With ωB97X-D3(BJ), we obtain for gaseous SiH3Ph⁺ (doublet, cation of: phenylsilane) a Hirshfeld charge on the Si atom of 0.39 e, a Hirshfeld charge on each lone H on the central Si of -0.04 e, a Hirshfeld charge on the phenyl ligand of 0.72 e, a Hirshfeld spin population on the Si atom of 0.03, a Hirshfeld spin population on each lone H on the central Si of 0 and a Hirshfeld spin population on the phenyl ligand of 0.93.

With DFT (r2SCAN), we obtain for dissolved Cu in VN (P-6m2) (rich limits set by the pure elements or spontaneous vacancies, ignoring other compounds) (remark: this method missed its lab check; this route is in doubt) an equilibrium activation energy of diffusion by V vacancies, from its most stable site (V-rich) of 6.58 eV, an equilibrium activation energy of diffusion by N vacancies, from its most stable site (V-rich) of 4.97 eV, an equilibrium activation energy of diffusion by V vacancies, from its most stable site (N-rich) of 3.87 eV and an equilibrium activation energy of diffusion by N vacancies, from its most stable site (N-rich) of 13.10 eV.

Calculations on PtAl2 (Fm-3m, #225) (CaF2-type, under uniaxial tensile stress along [110]) with DFT (r2SCAN) (remark: past the first instability in r2SCAN) yield a strain energy (at 20% tensile strain) of 292.0 meV/atom, a strain energy (at 21.2% tensile strain) of 323.0 meV/atom and a strain energy (at 21.9% tensile strain) of 338.7 meV/atom.

With a collision-limit estimate on ωB97M-V//PBE0-D3(BJ), we obtain for the gas-phase reaction [GaMe2(NEt2)]2 → 2 GaMe2(NEt2) (remark: not checked against measurements) a log10 of an upper bound on the high-pressure rate constant in s⁻¹ (200 °C) of 0.7, a log10 of an upper bound on the high-pressure rate constant in s⁻¹ (300 °C) of 4.1 and a log10 of an upper bound on the high-pressure rate constant in s⁻¹ (400 °C) of 6.4.